At the r2SCAN molecular dynamics level, the recoil ejection of AlCl2 from the surface of initially bare α-Al2O3(0001), then modified (O replaced by 2 Cl: 5.1 per nm²) (kick along the outward normal to the group AlCl2 as a whole, which has 2 Al-Cl bonds to the surface and whose Al lies 1.59 Å below the highest atom, 1.37 nm² cell at 0 K, one trajectory after a recoil of 4.294 eV) (remark: may be off, as the trajectory didn't conserve energy well) shows a ΔPE at 20.04 fs of 0.81 eV, a ΔPE at 41.04 fs of 1.67 eV and a ΔPE at 74.04 fs of 2.25 eV.
According to DFT (LDA), the polar orthorhombic Pca21 phase of ZrO2 with selenium on 3.12% of the anion sites (Zr32O62Se2 cell at its equilibrium lattice parameters) (remark: not checked against measurements) has a BH of 207 GPa and a GH of 84 GPa.
According to rev-vdW-DF2, an F-atom adlayer on RuAl(100) (Al-terminated) (9.8 × 10¹⁴ F atoms/cm²) (remark: this method missed its lab check on pure metals) has an E_ads per F atom vs. gas-phase HF − ½ H2, negative when exothermic of -1.73 eV.
At the rev-vdW-DF2 level, the reaction Al(N(CH3)2)* + H* → Al* + HN(CH3)2* on Al-terminated D023-ZrAl3(110) (remark: this method puts whole depositions too far uphill) shows a ΔE_rxn (species adsorbed separately) of 0.08 eV.
At the binary-encounter-Bethe (BEB) theory on G0W0 levels//ωB97X-D3(BJ) level, gaseous Ga(NEt2)3 (name: tris(diethylamido)gallium) (remark: not checked against measurements) shows an electron-impact ionization rate constant (Maxwellian EEDF, Te = 2 eV) of 1.6e-15 m³/s, an electron-impact ionization rate constant (Maxwellian EEDF, Te = 3 eV) of 1.1e-14 m³/s, an electron-impact ionization rate constant (Maxwellian EEDF, Te = 5 eV) of 6.5e-14 m³/s and an electron-impact ionization rate constant (Maxwellian EEDF, Te = 10 eV) of 3.3e-13 m³/s.
At the DFT-HSE06 level, a nearest-neighbor Y_Hf–Ti_Hf pair in hafnium silicate (No. 141) (charge 0, spin 1/2, about C1 symmetry, nucleus: Si with 4 O at 1.61 to 1.67 Å, 3.22 Å from the atom with the most spin) (remark: the isotropic part lacks core polarization) shows an isotropic hyperfine constant a(²⁹Si) of 15.5 MHz and an A_dip(²⁹Si) (A∥ = A_iso + 2A_dip) of -0.69 MHz.
At the PBEsol on r2SCAN geometries level, Ir_Ru in TiRu (No. 221) (remark: not checked against measurements) shows a solution energy of Ir relative to bulk Ir and bulk Ru of -0.41 eV.
At the DFT-r2SCAN level, a Ga atom (bonded to 4 O; 3.90 Å from the defect) at interstitial H (charge +1; as a hydroxyl; nearest metals Ga at 2.5 Å, Ga at 2.5 Å, Ga at 3.3 Å, Zn at 3.4 Å and Ga at 3.5 Å) in amorphous In-Ga-Zn oxide (In:Ga:Zn = 1:3:2) (remark: not checked against measurements; a learned potential made the glass; without the cell's charged background, about 0.2 eV higher per unit of positive charge; with the core hole its sign may differ) shows an initial-state contribution to the Ga 1s binding energy shift from the average over Ga atoms in the defect-free film of 0.42 eV and a Ga 1s BE shift (initial state only, same atom, defective minus pristine) of -0.16 eV.
According to HSE06 + transition-state theory with a kT/h prefactor, a Ga dangling bond (backed by two As and one O) near the interface of Al2O3 on cation-terminated In0.5Ga0.5As(001) (0.5 Å into the In0.5Ga0.5As from interface 1, the upper cation-terminated (001) face of In0.5Ga0.5As against Al2O3, total charge 0, reaction: Ga-H + H2O → Ga-OH + H2) (remark: one path at one site in one model; the products have a lower arrangement; not checked against measurements) has a decadic logarithm of the ZPVE-corrected rate constant of the reverse reaction in s⁻¹ at 125 °C of -1.6 and a decadic logarithm of the ZPVE-corrected rate constant of the reverse reaction in s⁻¹ at 400 °C of 4.5.
At the r2SCAN+rVV10 level, a shorted metal-ferroelectric-metal structure of Pca2_1 HfO2(001) with W(110) as top and bottom electrodes (8 cation planes thick, bcc W strained to fit the film, abrupt single-domain model, polarization counted from cubic fluorite, with 1/2 H added for each outermost cation at its top interface, polarized away from the top interface, at the interface that the polarization points toward) (remark: not checked against measurements) shows a surface density of contacts between the film's O and the electrode's W of 8.9 per nm², a shortest O(film)–W(electrode) distance of 2.02 Å, an interatomic distance averaged over O(film)···W(electrode) contacts of 2.10 Å, a surface density of contacts between the film's Hf and the electrode's W of 30.6 per nm², a shortest Hf(film)–W(electrode) distance of 2.82 Å and an interatomic distance averaged over Hf(film)···W(electrode) contacts of 3.28 Å.
According to DFT-HSE06, a nearest-neighbor Mg_Ga–Cd_Ga pair in cubic gallium phosphide (charge -1, spin 1/2, about Cs symmetry, nucleus: P with 3 Ga at 2.33 to 2.35 Å and 1 Mg at 2.48 Å, 3.89 Å from the atom with the most spin) (remark: the isotropic part lacks core polarization) has a ³¹P A-tensor principal component of least magnitude of 17.2 MHz, a middle principal phosphorus-31 HFC value by magnitude of 18.5 MHz and a largest-magnitude eigenvalue of A(³¹P) of 110 MHz.
At the transition-state theory on RPBE//r2SCAN+rVV10 level, the reaction Si2H6 → SiH3* + SiH3* (dissociative adsorption) on bare monoclinic HfO2(-111) (1.31 nm² cell) (remark: r2SCAN+rVV10 missed its lab check on barriers; a barrierless path may exist; a higher saddle may lie on the way; this method's largest rise lies between other states) shows a common logarithm of the reaction rate in s⁻¹ per open site under 1 Torr of reactant gas at 100 °C of -8.4, a common logarithm of the reaction rate in s⁻¹ per open site under 1 Torr of reactant gas at 200 °C of -6.5, a common logarithm of the reaction rate in s⁻¹ per open site under 1 Torr of reactant gas at 300 °C of -5.3 and a common logarithm of the reaction rate in s⁻¹ per open site under 1 Torr of reactant gas at 400 °C of -4.3.
At the HSE06 on r2SCAN geometries level, a Zn atom (bonded to 4 O; 3.22 Å from the defect) at an O vacancy with two H 4.1 and 4.2 Å away (charge 0; as two H on metals; the missing O was bonded to 4 In; the metals nearest to the vacant site are In at 2.3 Å, In at 2.6 Å, In at 2.6 Å, In at 2.8 Å and Zn at 3.0 Å) in amorphous indium-zinc oxide (1:2 In:Zn) (remark: such values missed their lab check; a learned potential made the glass) shows a ⁶⁷Zn C_Q of 43.0 MHz.
According to DFT-r2SCAN, Ir_Te in paratellurite (tellurium dioxide) (remark: this charge state isn't settled) has a QTAIM charge of the Ir atom with the defect in the -1 charge state of 1.45 e.
According to DFT-r2SCAN, an O atom (bonded to 4 In; 2.43 Å from the defect) at an O vacancy holding two H (charge 0; as two H on metals; the missing O was bonded to 4 In; nearest metals In at 2.0 Å, In at 2.2 Å, In at 2.3 Å, In at 2.4 Å and In at 3.3 Å) in amorphous In2O3 (remark: not checked against measurements; a learned potential made the glass; with the core hole its sign may differ) has an initial-state contribution to the O 1s binding energy shift from the average over O atoms in the defect-free film of 0.65 eV and an O 1s BE shift (initial state only, same atom, defective minus pristine) of 0.06 eV.
According to DFT-r2SCAN, Br migration by the interstitial mechanism in Ni2Al3 (P-3m1) (at rest Br takes a site of Ni and pushes that atom out, at the highest saddle for diffusion within the (001) plane, Br next to 8 Al and 5 Ni) has a Bader charge on Br of -1.13 e and a Br Bader volume of 19.7 Å3.
According to harmonic transition-state theory on optB88-vdW//rev-vdW-DF2, the reaction AlH(CH3)2* → AlH(CH3)* + CH3* on Al/Ni-terminated NiAl(110) precovered with 3.0 (EtCp) per nm² (supercell area of 1.64 nm²) (remark: the same calculation in rev-vdW-DF2 missed its lab check on clean surfaces' barriers; an adsorbed state may be short-lived; the saddle has no imaginary mode on a rigid slab) has a log10 of the reverse rate constant in s⁻¹ at 300 °C, per site at unit coverages of 11.7.
According to DFT-PBEsol, Sc-doped antipolar orthorhombic Pbca HfO2 with 12.5% Sc on the cation sites and 3.12% charge-compensating O vacancies on the O sites (Hf28Sc4O62 SQS supercell, one configuration, matched to the polar phase's (001) plane at -2% biaxial strain, own lowest-energy orientation) (remark: not checked against measurements) has an energy relative to the polar o-phase (Pca2_1) film of -38.2 meV per formula unit.
At the r2SCAN molecular dynamics level, one impact of a neutral 25 eV Br atom on rearranged form of amorphous Si3N4 with F and NH (incident along the normal, on a line that passes 1.77 Å from H 0.7 Å above the top and 1.30 Å from N at the top, slab at 0 K, at the moment of the greatest force on the projectile) (remark: one trajectory, not a mean; a learned potential made the glass) shows a total force on the impinging particle of 23.4 eV/Å, an internuclear distance between the projectile and the closest Si atom of 1.77 Å, a projectile depth below the topmost host atom (negative if above) of -0.06 Å and a projectile kinetic energy of 8.08 eV.
At the RPBE level, Sb_Co in cobalt (No. 225) (remark: this method missed its lab check) shows a ΔE^f (hydrostatic, ΔV/V0 = -1.5%) of 155 meV, a ΔE^f (hydrostatic, ΔV/V0 = +1.5%) of -148 meV, a formation energy relative to the unstrained crystal at -2% biaxial strain in the (111) plane of 312 meV, a formation energy relative to the unstrained crystal at +2% biaxial strain in the (111) plane of -274 meV, a change in defect formation energy at -1% strain under uniaxial stress along [100] of 28 meV and a change in defect formation energy at +1% strain under uniaxial stress along [100] of -26 meV.
At the LAK on r2SCAN geometries level, an O atom (bonded to 2 In and 1 Ga at 1.80 to 2.25 Å) in a-InGaZnO (In:Ga:Zn = 1:2:1) (sample 7, generated by quenching, no defect introduced) (remark: such values missed their lab check; a learned potential made the glass) shows a ¹⁷O C_Q of 5.71 MHz.
At the ωB97M-V/SMD//B3LYP-D4 level, breaking of the Si–P bond of cluster Si(OH)3–PH2 (model of phosphorus-doped Si) by HF2⁻ ions in water (microsolvated by 3 extra waters, 1 mol/L etchant, associative route) (remark: this method missed its lab check) shows a Gibbs free energy barrier at 25 °C (largest rise from the reactants or any preceding minimum) of 45.6 kJ mol⁻¹, a log10 of the Eyring rate constant per bond (s⁻¹) at 25 °C and 1 M etchant of 4.8 and a log k2 (Eyring, per bond, k2 in M⁻¹ s⁻¹, 25 °C, infinite dilution) of 4.8.
According to DD-PBE0 on HSE06 geometries, Ta_i in ZB gallium arsenide (charge +2, spin 3/2, about Td symmetry, nucleus: As with 4 Ga at 2.37 to 2.47 Å, 5.05 Å from the atom with the most spin, mean of 4 alike) (remark: the isotropic part lacks core polarization) has a ⁷⁵As isotropic hyperfine coupling constant a_iso of 12.0 MHz and an axial hyperfine interaction parameter b for ⁷⁵As (where A∥ = a + 2b) of 0.44 MHz.
According to LAK on r2SCAN geometries, an In atom (bonded to 5 O; 3.88 Å from the defect) at an O vacancy holding one H (charge +1; as H on metal; the missing O was bonded to 1 In and 2 Ga; nearest metals Ga at 1.9 Å, Ga at 2.5 Å, In at 2.6 Å, In at 2.9 Å and Ga at 3.6 Å) in amorphous indium-gallium oxide (2:1 In:Ga) (remark: such values missed their lab check, which had only other elements; a learned potential made the glass) has a ¹¹⁵In C_Q of 144 MHz.